Computed values

monoclinic Pd-In compound Pd2In (C2/m, monoclinic) by HSE06 hybrid DFT → θD from elastic constants 275.1 K
rhombohedral CSi5 (R32, rhombohedral), +1% biaxial strain in the (0001) plane by HSE06 hybrid DFT → V/N 16.4 Å3/atom
trigonal titanium cobalt platinum silicide Ti2CoPt2Si4 (P-3m1, trigonal) by DFT (PBEsol) → V/N 15.4 Å3/atom
monoclinic strontium bismuth tantalum oxide Sr2BiTaO6 (C2/m, monoclinic), on the lattice of Ba2BiTaO6 by SCAN → me* 0.49 m₀
Ba3Sr3Pb2SiGe3 (C2) by SevenNet-0 (machine-learned potential) → V/N 34.8 Å3/atom
trigonal Co-Pt-Ni compound CoPtNi (P3m1, trigonal), -1.5% biaxial strain in the (11-20) plane by DFT (PBEsol) → V/N 12.1 Å3/atom
tetragonal Mn-Co-Zn compound MnCoZn2 (I4/mmm, tetragonal), at 3 GPa by r2SCAN meta-GGA → V/N 12.5 Å3/atom
tetragonal Cu-Sn-Bi compound CuSnBi (I4mm, tetragonal) by BEEF-vdW → E_form 0.14 eV per atom
monoclinic silver tantalum oxide AgTaO3 (C2/m, monoclinic), at 1.5 GPa by HSE06 hybrid DFT → calculated band gap Eg 3.28 eV
trigonal Mg3Hg3S4Te2 (P3m1, trigonal) by MACE-MPA-0 (machine-learned potential) (remark: without LO-TO splitting) → highest phonon wavenumber at q = 0 (without LO–TO splitting) 314 1/cm
tetragonal lithium iron boride LiFe2B2 (I4/mmm, tetragonal), on the lattice of MgFe2B2 by HISS → magnetic moment per atom 0.00 μB per atom
rhombohedral hafnium titanium niobium nitride Hf2Ti2NbN5 (R-3m, rhombohedral), +1.2% biaxial strain in the (0001) plane by DFT (PBEsol) → V/N 10.6 Å3/atom
rhombohedral LaFeO3 (R-3c, rhombohedral), +1% uniaxial strain along [11-20] by r2SCAN meta-GGA (remark: doubtful: the cells may differ in a second way, such as a distortion that only some of them made, so their differences needn't come from the stated change) → magnetic moment per atom 0.99 μB per atom [experiment: unstrained LaFeO3 (orthorhombic perovskite, Pnma): saturation moment per atom 0.0088 μB (single crystal, in a saturating field, weak ferromagnetic moment of canted antiferromagnet, bulk)]
Rb2PdBrCl2I (Amm2) by M08-SO → calculated direct gap Eg,dir 4.787 eV
Nb3VS10 (Pm) by HSE06+D3(BJ) → calculated direct gap Eg,dir 0.887 eV
hexagonal rubidium titanium bromide RbTiBr3 (P63/mmc, hexagonal) by HSE06 hybrid DFT (remark: doubtful: the k-mesh, or the interpolation on it, may be too coarse) → magnetic moment per atom 0.20 μB per atom
trigonal cesium sodium manganese hydride Cs2NaMnH6 (P-3m1, trigonal) by AM05+SOC → largest single-site spin moment (m_max) 2.113 μ_B, magnitude of the largest atomic orbital magnetic moment 0.057 μ_B
AuTlBr4 (C2/m) by r2SCAN+rVV10 → me* 0.64 m₀
orthorhombic hafnium sulfide HfS2 (Pca21, orthorhombic) by r2SCAN meta-GGA → hole conductivity effective mass (directional harmonic mean) 0.392 m₀
trigonal calcium cerium palladium arsenide CaCePd2As2 (P-3m1, trigonal) by PET-OMat-S (machine-learned potential) → C44 26.78 GPa, Poisson's ratio (Voigt–Reuss–Hill average) 0.325, longitudinal wave speed cL in a polycrystal 4.112 km/s, transverse acoustic velocity vT in polycrystalline form 2.095 km/s, θD from elastic constants 252.4 K
tetragonal cadmium mercury telluride CdHg3Te4 (I-42m, tetragonal), +2% biaxial strain in the (100) plane by r2SCAN meta-GGA → V/N 35.8 Å3/atom
Pd4Ag2AlZn (P4/mmm) by DFT (PBEsol) (remark: without LO-TO splitting) → highest phonon wavenumber at q = 0 (without LO–TO splitting) 301 1/cm
Ca2FeTaO6 (P4/mmm) by mBEEF (remark: doubtful: the k-mesh, or the interpolation on it, may be too coarse) → magnetic moment per atom 0.47 μB per atom
trigonal barium strontium antimonide Ba2SrSb2 (P-3m1, trigonal) by HSE12 → calculated direct gap Eg,dir 1.269 eV, hole conductivity effective mass (directional harmonic mean) 0.312 m₀